First-principles data

Crystal & Space group & System & Functional & Remark & Result & lab value \\
\hline
KNCO & R3m & - & DFT-PBEsol & - & frequency of the lowest Γ-point optical mode (negative values denote imaginary frequencies) 116.6 cm^-1; average electronic part of the relative permittivity 2.078; n_avg (long-wavelength limit, mean over directions) 1.442; double refraction (n_e − n_o) 0.232 & - \\
Al2S2BrI & Pmm2, no. 25 & - & rVV10 & - & K_0 31 GPa & - \\
MnAu2Ga & Fm-3m, no. 225 & +2.4% uniaxial strain along [110] & HISS & - & volume 16.8 Å3/atom & - \\
LaInSe2 & R-3m & - & DFT-r2SCAN & without LO-TO splitting & maximum zone-center phonon frequency (no LO-TO splitting) 154 cm^-1 & - \\
Hf2TiSnC4 & P3m1 & - & DFT-HSE06 & - & ΔH_f -0.12 eV atom⁻¹ & - \\
Ba2MgSe2Cl2 & I4/mmm & - & DFT-PBEsol & - & volume 29.6 Å3/atom & - \\
Ba4As2HBr & R-3m, no. 166 & +1.5% biaxial strain in the (0001) plane & r²SCAN+D4 & - & E_strain 2.058 meV atom⁻¹; mean in-plane stress (negative in compression) 0.603 GPa & - \\
CaAuLiGe2 & I-4m2 & - & HISS+SOC & - & volume 19.2 Å3/atom & - \\
CuPbAsO4 & P-1, no. 2 & - & DFT-PBEsol & - & volume 15.1 Å3/atom & - \\
lithium oxide & P4_2/mnm, no. 136 & -3.6% biaxial strain in the (110) plane & DFT-r2SCAN & - & ε_⊥ (normal to the (110) plane) 0.958 % & - \\
AgInSSe & Cc & - & PET-OMAD-S (machine-learned potential) & - & G_Hill 13.92 GPa; Hill-averaged Young's modulus 38.39 GPa; ν_VRH 0.379; longitudinal wave speed c_L in a polycrystal 3.624 km/s; speed of sound (shear waves, polycrystal) 1.600 km/s; elastic Debye temperature θ_D 182.7 K & - \\
NiAg & R-3m, no. 166 & - & TM & doubtful & net magnetization 0.28 μB per atom & - \\
Ca2PtAuP2 & P-6m2, no. 187 & - & HISS+SOC & - & K_0 90 GPa & - \\
CaPb3Ga4O10 & P1, no. 1 & - & DFT-HSE06 & - & theoretical electronic band gap 2.67 eV & - \\
Na3Sr3AsSb2 & P-62m & at 1.5 GPa & DFT-PBEsol & without LO-TO splitting & maximum zone-center phonon frequency (no LO-TO splitting) 215 cm^-1 & - \\
CaCu2Sn2 & C2/m, no. 12 & -1.5% uniaxial strain along [001], other dimensions held & BLYP & - & DOS near E_F (about ±0.2 eV) 0.427 states/eV per atom & - \\
Co2AlSi & Fm-3m & -0.8% biaxial strain in the (110) plane & DFT-HSE06 & - & net magnetization 0.35 μB per atom & - \\
B2AsP & Cm, no. 8 & - & DFT-PBEsol & - & max. Γ phonon freq. (computed cell) 768.0 cm^-1; E_mix (ref. BP and BAs, both P63mc) 14.42 meV atom⁻¹ & - \\
TiFeCoSi & F-43m, no. 216 & +1.5% biaxial strain in the (001) plane & vdW-DF & - & theoretical electronic band gap 0.00 eV & - \\
Ag2CuZn & C2/m, no. 12 & - & DFT-HSE06 & - & DOS near E_F (about ±0.2 eV) 0.212 states/eV per atom; ⟨v_F⟩ 13.68 10⁵ m/s & - \\
Cd2Hg2SeTe3 & R3m, no. 160 & - & PET-OMAD-S (machine-learned potential) & - & volume 33.0 Å3/atom & - \\
Sr2ZnWO6 & I4/m & - & HLE16 & - & average electronic part of the relative permittivity 4.102; n_avg (long-wavelength limit, mean over directions) 2.025; double refraction (n_e − n_o) 0.011 & - \\
Mg6TiO8 & Fm-3m & -0.75% uniaxial strain along [001] & DFT-HSE06 & - & theoretical electronic band gap 5.54 eV & - \\
8H-SiC & P63mc & at 2 GPa & DFT-HSE06 & - & theoretical electronic band gap 2.66 eV & SiC (8H, P63mc) at ambient pressure: band gap 2.86 eV (indirect, exciton gap) \\